compound, case, theory, remark, switching barrier Eb [meV per formula unit]
Sr-doped polar orthorhombic Hf0.5Zr0.5O2 (Pca2₁) with Sr on 3.12% of cation sites and charge-compensating vacancies on 1.56% of O sites, "(111) film under +3% biaxial strain, one quasirandom Zr16Hf15SrO63 supercell, lowest of the unconstrained polarization-reversal paths found, 32 f.u. reversed", r²SCAN, not checked against measurements; the saddle is unconfirmed, 9.0